DFT results

With r2SCAN meta-GGA, we obtain for a neutral Sn monovacancy in Ba2ZrSnO6 (Fm-3m) (40-atom supercell) a mean outward shift of the defect site's first shell of neighbours of 0.102 Å and a largest shift of a host atom of 0.102 Å.
With GGA-PBE, we obtain for Cd substituting for Na in antifluorite Na2Se (Fm-3m) (1 in 32) (remark: doubtful: the moment doesn't fit the electron count, so bands are partly filled on this k-mesh) a computed widest gap near the Fermi level of 1.645 eV and a computed gap between filled and empty levels of 0.000 eV.
With PET-OMat-S (machine-learned potential), we obtain for a neutral Ti monovacancy in TiAl (P-6m2) (in the aluminum-rich limit, using a cell of 36 atoms) a formation energy of 1.6 eV.
With PET-MAD-S 1.6 (machine-learned potential), we obtain for Ba4HF3Cl4 (I-42m) a formation energy of -3.2 eV/atom.
With DFT-LDA, we obtain for a neutral Re monovacancy in ReRuB4 (P-6m2) (24-atom supercell) a density of states within about 0.4 eV of the Fermi level of 0.325 states/eV per atom.
Calculations on a (11-20) slab of InGaN2 (R3m) (10.2 Å thick layer) with GGA-PBEsol (remark: doubtful: it includes the strain energy of another functional's geometry) yield a surface energy of 1.5 J/m2.
With r²SCAN+rVV10, we obtain for a (11-20) slab of Al4P2AsSb (R3m) (10.0 Å thick layer) a computed band gap of 0.7 eV.
Calculations on a (110) slab of fluorite-type PtAl2 (16.8 Å thick layer) with GGA-PBE yield a surface energy of 1.3 J/m2.
Calculations on PbSnS2 (R-3m) with GGA-PBE yield a lattice constant a of 4.192 Å, a lattice constant c of 20.54 Å, a density of 6.216 g/cm³, a mean distance to the nearest neighbour of 2.948 Å and a shortest distance between two atoms of 2.932 Å. Experiment gives PbSnS2 (teallite, Pnma) a density of 6.501 g/cm³.
Calculations on a (11-20) slab of HgZn2Te3 (P3m1) (4.4 Å thick layer) with HSE06@PBE yield a computed smallest direct gap of 2.660 eV.
With r²SCAN+D3(BJ), we obtain for a (11-20) slab of LiCuS (P63/mmc) (9.7 Å thick layer) an electron affinity of 3.1 eV.
Calculations on the (11-20) surface of WC-type MoN (P-6m2) (8.6 Å film) with SevenNet-0 (machine-learned potential) yield a surface energy of 1.2 J/m2.